At the r2SCAN+rVV10 level, hexagonal Y6CrSb2 in No. 189 shows a V/N of 28.1 Å³/atom.

At the r2SCAN+U level, rhombohedral CuNi2IrO6 in No. 146 shows a V/N of 10.0 Å³/atom.

At the r2SCAN level, tetragonal Na5Pr4Ge4O16F in No. 82 shows a V/N of 14.0 Å³/atom.

According to r2SCAN+U+rVV10, triclinic CrSbO2F6 in No. 2 has a V/N of 12.6 Å³/atom.

According to r2SCAN, hexagonal TmAgSn in No. 189 has a V/N of 22.8 Å³/atom.

According to r2SCAN, orthorhombic TiTa6Ru5 in No. 65 has a V/N of 15.8 Å³/atom.

According to r2SCAN+U, rhombohedral Li3CuFe3O8 in No. 166 has a V/N of 9.6 Å³/atom.

At the r2SCAN level, orthorhombic Co2NiGa2 in No. 63 shows a V/N of 11.7 Å³/atom.

At the r2SCAN level, tetragonal ScCo4P2 in No. 136 shows a V/N of 11.9 Å³/atom.

At the r2SCAN level, MoCr2Ga in P42/mmc shows a V/N of 14.0 Å³/atom.

At the r2SCAN+rVV10 level, orthorhombic InTa4Te6Se2 in No. 44 shows a V/N of 26.7 Å³/atom.

According to r2SCAN+U, triclinic Fe4O5F3 in No. 2 has a V/N of 10.7 Å³/atom.